Relaxed structures from a DFT study of interstitial H at the Σ5 (310)[001] symmetric tilt grain boundary in rock-salt TiN

They can include metastable forms and reference structures, such as a clean host or a free molecule. Learned potentials proposed many of the starting structures, and made any amorphous part.

A slab (HN76Ti76), relaxed in r2SCAN with the first 16 atoms held:
153
Lattice="4.2322 6.6917 0 -4.2322 6.6917 0 0 0 38.44" pbc="T T F"
N 0.003 0.915 18.042
N 0.003 7.607 18.042
Ti -2.112 7.458 18.194
Ti 2.12 7.458 18.194
Ti 0.003 2.938 18.519
Ti 0.003 9.629 18.519
N -2.112 9.674 18.563
N 2.12 9.674 18.563
Ti 0.003 6.246 19.917
N -2.112 6.303 19.872
N 2.12 6.303 19.872
Ti 0.003 12.938 19.917
Ti -2.112 4.098 20.27
Ti 2.12 4.098 20.27
N 0.003 4.231 20.405
N 0.003 10.923 20.405
N -2.113 7.203 6.502
N 2.12 7.203 6.502
Ti 0.004 0.572 6.669
Ti 0.004 7.264 6.669
N 0.003 2.414 7.159
N 0.004 9.106 7.159
Ti -2.113 9.065 7.353
Ti 2.12 9.065 7.353
N -2.113 4.347 7.851
N 2.12 4.347 7.851
Ti 0.004 4.266 7.983
Ti 0.004 10.957 7.983
Ti -2.113 6.266 8.376
Ti 2.12 6.266 8.376
N 0.004 6.376 8.445
N 0.004 13.067 8.445
Ti 0.004 1.686 9.226
N -2.113 8.386 9.197
Ti 0.004 8.377 9.226
N 2.12 8.386 9.197
N 0.004 3.709 9.876
N 0.004 10.401 9.876
Ti -2.113 3.733 9.959
Ti 2.12 3.733 9.959
N -2.113 5.729 10.498
N 2.12 5.729 10.498
Ti 0.004 5.756 10.46
Ti 0.004 12.448 10.46
N 0.004 1.026 11.226
Ti -2.113 7.702 11.181
N 0.003 7.718 11.226
Ti 2.12 7.702 11.181
Ti 0.003 3.048 11.861
N -2.113 9.721 11.891
Ti 0.004 9.74 11.861
N 2.12 9.721 11.891
Ti -2.113 5.043 12.544
N 0.003 5.047 12.532
Ti 2.12 5.043 12.544
N 0.004 11.739 12.532
Ti 0.003 0.349 13.23
Ti 0.004 7.041 13.23
N -2.113 7.066 13.181
N 2.12 7.066 13.181
N 0.004 2.362 13.886
Ti -2.113 9.08 13.856
N 0.004 9.054 13.886
Ti 2.12 9.08 13.856
Ti 0.004 4.337 14.578
N -2.113 4.37 14.557
N 2.12 4.37 14.557
Ti 0.003 11.029 14.578
Ti -2.113 6.409 15.169
N 0.004 6.387 15.192
Ti 2.12 6.409 15.169
N 0.004 13.079 15.192
Ti 0.004 1.702 15.905
N -2.113 8.388 15.917
Ti 0.003 8.394 15.905
N 2.12 8.388 15.917
Ti -2.113 3.709 16.633
N 0.003 3.701 16.632
Ti 2.12 3.709 16.633
N 0.004 10.392 16.632
N -2.113 5.726 17.108
N 2.12 5.726 17.108
Ti 0.004 5.762 17.063
Ti 0.003 12.454 17.062
N -2.113 9.035 21.326
N 2.119 9.035 21.326
Ti 0.003 2.382 21.378
Ti 0.003 9.074 21.377
N 0.003 0.321 21.804
Ti -2.115 7.024 21.804
N 0.003 7.013 21.805
Ti 2.12 7.024 21.804
N -2.114 5.006 22.516
Ti 0.003 5.012 22.532
N 2.119 5.006 22.516
Ti 0.003 11.704 22.532
N 0.002 3.007 23.245
N 0.002 9.698 23.245
Ti -2.114 9.716 23.271
Ti 2.119 9.716 23.271
Ti 0.002 0.957 23.858
Ti 0.002 7.647 23.859
N -2.114 7.679 23.88
N 2.119 7.679 23.88
N 0.002 5.672 24.549
N 0.002 12.362 24.544
Ti -2.113 5.701 24.581
Ti 2.117 5.701 24.581
Ti 0.002 3.658 25.204
Ti 0.002 10.349 25.21
N -2.113 3.684 25.256
N 2.117 3.684 25.256
N 0.002 1.662 25.904
Ti -2.108 8.351 25.898
N 0.002 8.355 25.902
Ti 2.112 8.351 25.898
N -2.114 6.34 26.549
N 2.118 6.34 26.549
Ti 0.002 6.355 26.577
Ti 0.002 13.04 26.569
N 0.002 4.331 27.21
N 0.002 11.03 27.212
Ti -2.104 4.326 27.251
Ti 2.107 4.325 27.251
N -2.114 9.036 27.931
N 2.118 9.036 27.931
Ti 0.002 2.366 27.976
Ti 0.002 9.069 27.962
Ti -2.154 7.038 28.487
Ti 2.157 7.038 28.487
N 0.001 0.336 28.571
N 0.002 7.018 28.56
N -2.113 5.01 29.241
Ti 0.002 4.996 29.223
N 2.116 5.01 29.241
Ti 0.001 11.713 29.205
N 0.001 2.993 29.955
Ti -2.086 9.582 30.033
Ti 2.088 9.582 30.033
N 0.001 9.688 29.982
Ti 0.001 7.562 30.448
Ti 0.001 0.938 30.589
N -2.103 7.651 30.562
N 2.106 7.652 30.562
Ti -2.063 5.674 31.098
Ti 2.065 5.674 31.098
N 0.001 5.715 31.306
N 0.001 12.414 31.268
Ti 0.001 3.745 31.758
Ti 0.002 10.589 31.755
N -2.15 3.812 31.892
N 2.152 3.812 31.892
H 0.001 1.88 32.277

A slab (HN76Ti76), relaxed in r2SCAN with the first 16 atoms held:
153
Lattice="4.2322 6.6917 0 -4.2322 6.6917 0 0 0 38.44" pbc="T T F"
N 0.003 0.915 18.042
N 0.003 7.607 18.042
Ti -2.112 7.458 18.194
Ti 2.12 7.458 18.194
Ti 0.003 2.938 18.519
Ti 0.003 9.629 18.519
N -2.112 9.674 18.563
N 2.12 9.674 18.563
Ti 0.003 6.246 19.917
N -2.112 6.303 19.872
N 2.12 6.303 19.872
Ti 0.003 12.938 19.917
Ti -2.112 4.098 20.27
Ti 2.12 4.098 20.27
N 0.003 4.231 20.405
N 0.003 10.923 20.405
H 2.119 6.549 5.555
N 2.12 7.157 6.38
N -2.112 7.193 6.492
Ti 0.111 0.567 6.684
Ti -0.105 7.258 6.684
N 0.008 2.417 7.152
N -0.001 9.109 7.152
Ti 2.12 9.08 7.33
Ti -2.113 9.088 7.369
N -2.112 4.328 7.848
N 2.12 4.367 7.828
Ti 0.003 4.262 7.977
Ti 0.004 10.953 7.977
Ti -2.113 6.258 8.429
Ti 2.12 6.258 8.454
N 0.001 6.37 8.454
N 0.006 13.062 8.454
Ti 0.003 1.682 9.222
N -2.112 8.385 9.21
Ti 0.004 8.374 9.221
N 2.12 8.374 9.169
Ti -2.112 3.715 9.95
N 0.003 3.705 9.875
Ti 2.12 3.736 9.948
N 0.004 10.397 9.875
N -2.112 5.717 10.511
N 2.12 5.72 10.512
Ti -0.003 5.753 10.462
Ti 0.01 12.444 10.462
N 0.004 1.024 11.224
Ti -2.112 7.704 11.186
N 0.004 7.716 11.224
Ti 2.12 7.703 11.165
Ti 0.006 3.043 11.863
N -2.112 9.718 11.891
Ti 0.001 9.735 11.863
N 2.12 9.717 11.889
Ti -2.112 5.041 12.547
N 0.002 5.043 12.533
Ti 2.12 5.043 12.533
N 0.005 11.734 12.533
Ti 0.001 0.346 13.23
Ti 0.006 7.038 13.229
N -2.113 7.065 13.181
N 2.12 7.064 13.178
N 0.004 2.36 13.886
Ti -2.113 9.072 13.864
N 0.003 9.051 13.886
Ti 2.12 9.08 13.857
Ti 0.006 4.335 14.577
N -2.113 4.367 14.556
N 2.12 4.37 14.551
Ti 0.001 11.027 14.577
Ti -2.112 6.406 15.168
N 0.004 6.385 15.193
Ti 2.12 6.41 15.175
N 0.003 13.077 15.193
Ti 0.002 1.702 15.9
N -2.113 8.387 15.917
Ti 0.005 8.394 15.9
N 2.12 8.386 15.916
Ti -2.113 3.708 16.63
N 0.004 3.699 16.632
Ti 2.12 3.707 16.633
N 0.003 10.391 16.632
N -2.113 5.725 17.11
N 2.12 5.724 17.108
Ti 0.002 5.761 17.062
Ti 0.005 12.453 17.062
N -2.113 9.035 21.325
N 2.119 9.035 21.325
Ti 0.003 2.381 21.376
Ti 0.003 9.073 21.376
N 0.003 0.321 21.803
Ti -2.113 7.025 21.807
N 0.003 7.012 21.803
Ti 2.119 7.025 21.806
N -2.113 5.005 22.516
Ti 0.003 5.011 22.53
N 2.119 5.005 22.516
Ti 0.003 11.703 22.53
N 0.003 3.006 23.244
N 0.003 9.697 23.244
Ti -2.113 9.717 23.269
Ti 2.119 9.717 23.269
Ti 0.003 0.955 23.857
Ti 0.003 7.647 23.857
N -2.113 7.679 23.88
N 2.119 7.679 23.88
N 0.003 5.671 24.549
N 0.003 12.363 24.549
Ti -2.113 5.697 24.577
Ti 2.119 5.697 24.577
Ti 0.003 3.657 25.206
Ti 0.003 10.349 25.206
N -2.113 3.683 25.255
N 2.119 3.683 25.255
N 0.003 1.664 25.903
Ti -2.113 8.351 25.891
N 0.003 8.356 25.903
Ti 2.119 8.351 25.891
N -2.113 6.337 26.544
N 2.119 6.337 26.544
Ti 0.003 6.357 26.574
Ti 0.003 13.048 26.574
N 0.003 4.334 27.209
N 0.003 11.026 27.209
Ti -2.113 4.319 27.254
Ti 2.119 4.319 27.254
N -2.113 9.037 27.936
N 2.119 9.037 27.936
Ti 0.003 2.373 27.974
Ti 0.003 9.065 27.975
Ti -2.113 7.041 28.475
Ti 2.119 7.041 28.475
N 0.003 0.325 28.559
N 0.003 7.017 28.559
N -2.113 5.003 29.238
Ti 0.003 4.994 29.208
N 2.119 5.003 29.238
Ti 0.003 11.685 29.208
N 0.003 2.992 29.989
N 0.003 9.684 29.989
Ti -2.113 9.573 30.059
Ti 2.119 9.573 30.059
Ti 0.003 0.882 30.452
Ti 0.003 7.574 30.452
N -2.113 7.655 30.584
N 2.119 7.655 30.584
Ti -2.113 5.681 31.082
Ti 2.119 5.681 31.082
N 0.003 5.722 31.275
N 0.003 12.414 31.275
Ti 0.003 3.88 31.766
Ti 0.003 10.572 31.766
N -2.113 3.819 31.932
N 2.119 3.819 31.932
